Formula  System  Method  Remark  Ga 1s binding energy shift in the initial-state approximation, relative to the Ga mean in the pristine film [eV]  Initial-state contribution to the Ga 1s binding energy shift, referenced to the same atom with no defect present [eV]
a-InGaZnO4  Ga atom (bonded to 4 O; to 5 O without the defect; 2.39 Å from the defect) at an O vacancy (charge +2; the missing O was bonded to 2 Ga and 1 Zn; nearest metals Ga at 2.3 Å, Zn at 2.4 Å, Ga at 2.4 Å, Ga at 3.1 Å and In at 3.5 Å)  DFT (r2SCAN)  not checked against measurements; a learned potential made the glass; without the cell's charged background, about 0.2 eV higher per unit of positive charge; with the core hole its sign may differ  0.50  0.35